{"formula": "Mg2Ge", "sg": "P4/nmm, No. 129", "xc": "vdW-DF3-opt2", "formation energy from the elements [eV/atom]": -0.22, "experiment": "Mg2Ge (CaF2 type (C1), Fm-3m): formation enthalpy = -115 kJ/mol (298 K)"}
{"formula": "Ti2WNi", "sg": "Fm-3m", "xc": "TM", "formation energy from the elements [eV/atom]": -0.14}
{"formula": "YKSeTe", "sg": "R3m, No. 160", "xc": "RPA@r2SCAN", "formation energy from the elements [eV/atom]": -1.84}
{"formula": "PbGeSi6", "sg": "Cm, No. 8", "xc": "DFT-r2SCAN", "formation energy from the elements [eV/atom]": 0.16}
{"formula": "MoSiB4", "sg": "P6/mmm, No. 191", "xc": "RPA@r2SCAN", "formation energy from the elements [eV/atom]": 0.20}
{"formula": "Li3ScAs2", "sg": "P-3m1", "xc": "DFT-PBEsol", "formation energy from the elements [eV/atom]": -0.93}
{"formula": "BiSnIn2Au", "sg": "P3m1, No. 156", "xc": "DFT-r2SCAN", "formation energy from the elements [eV/atom]": -0.04}
{"formula": "ZnAlInTiO6", "sg": "R3", "xc": "DFT-PBEsol", "formation energy from the elements [eV/atom]": -2.39}
{"formula": "MnHgSeTe", "sg": "Cm", "xc": "DFT (LDA)", "remark": "doubtful: it includes the strain energy of another functional's geometry", "formation energy from the elements [eV/atom]": 0.01}
{"formula": "SnPd2Ca2", "sg": "Immm, No. 71", "xc": "vdW-DF-cx", "remark": "doubtful: it includes the strain energy of another functional's geometry", "formation energy from the elements [eV/atom]": -0.78}
{"formula": "PbGe2Si3N8", "sg": "R-3m, No. 166", "xc": "DFT (LDA)", "formation energy from the elements [eV/atom]": -0.49}
{"formula": "GaAuLaCa", "sg": "F-43m, No. 216", "xc": "PET-OMat-S (machine-learned potential)", "formation energy from the elements [eV/atom]": -0.68}
{"formula": "AgBa2O4", "sg": "I4/mmm, No. 139", "xc": "WC", "formation energy from the elements [eV/atom]": -1.86}
{"formula": "Bi2Sr2O2Te3", "sg": "C2/m, No. 12", "xc": "DFT-HSE06", "formation energy from the elements [eV/atom]": -1.43}
{"formula": "Pt2S3Se", "sg": "Pm, No. 6", "xc": "r2SCAN+rVV10", "formation energy from the elements [eV/atom]": -0.50}
{"formula": "HgKCsSe2", "sg": "I-4m2, No. 119", "xc": "PBEsol+D3(BJ)", "formation energy from the elements [eV/atom]": -0.75}
{"formula": "Ge5S2Te3", "sg": "Cm, No. 8", "xc": "PBEsol+SOC", "remark": "doubtful: it includes the strain energy of another functional's geometry", "formation energy from the elements [eV/atom]": -0.13}
{"formula": "YIn3Sc3N7", "sg": "R3m, No. 160", "xc": "PET-OMAD-S (machine-learned potential)", "formation energy from the elements [eV/atom]": -1.07}
{"formula": "Ti2Ba3O7", "sg": "I4/mmm, No. 139", "xc": "DFT-HSE06", "formation energy from the elements [eV/atom]": -3.15}
{"formula": "Mg2Zn3S4Se", "sg": "I-4m2", "xc": "AM05", "formation energy from the elements [eV/atom]": -0.94}
{"formula": "V2TaGe6", "sg": "C222, No. 21", "xc": "PET-OMat-S (machine-learned potential)", "formation energy from the elements [eV/atom]": -0.17}
{"formula": "Al4RhLaSi2", "sg": "P4/mmm, No. 123", "xc": "DFT-PBEsol", "formation energy from the elements [eV/atom]": -0.66}
{"formula": "Sn2GaMgBa", "sg": "I-4m2, No. 119", "xc": "SCAN+rVV10", "remark": "doubtful: it includes the strain energy of another functional's geometry", "formation energy from the elements [eV/atom]": -0.51}
{"formula": "Zn3AuSc4", "sg": "P4/mmm, No. 123", "xc": "AM05", "remark": "doubtful: it includes the strain energy of another functional's geometry", "formation energy from the elements [eV/atom]": -0.48}
{"formula": "BaSb", "sg": "C2/m, No. 12", "xc": "DFT (LDA)", "remark": "doubtful: it includes the strain energy of another functional's geometry", "formation energy from the elements [eV/atom]": -0.99}
{"formula": "GaInAg4O8", "sg": "I-4, No. 82", "xc": "DFT-r2SCAN", "formation energy from the elements [eV/atom]": -0.64}
{"formula": "NiRhHf2", "sg": "P4/mmm, No. 123", "xc": "DFT-PBEsol", "formation energy from the elements [eV/atom]": -0.61}
{"formula": "SnPtMn2", "sg": "F-43m, No. 216", "xc": "SCAN", "remark": "not the ground state", "formation energy from the elements [eV/atom]": -0.27}
{"formula": "Ga4InAgTe4Se4", "sg": "P-42m, No. 111", "xc": "optB88-vdW", "formation energy from the elements [eV/atom]": -0.37}
{"formula": "RuCa2N2", "sg": "I4/mmm, No. 139", "xc": "MACE-MPA-0 (machine-learned potential)", "formation energy from the elements [eV/atom]": -0.60}
{"formula": "NiCuC4N4", "sg": "Cmcm", "xc": "BEEF-vdW", "remark": "doubtful: it relaxed to a cell whose proportions differ from the given one's by over 8%", "formation energy from the elements [eV/atom]": 0.35}
{"formula": "Ga3Zn", "sg": "I4/mmm, No. 139", "xc": "DFT-HSE06", "remark": "doubtful: it includes the strain energy of another functional's geometry", "formation energy from the elements [eV/atom]": 0.08}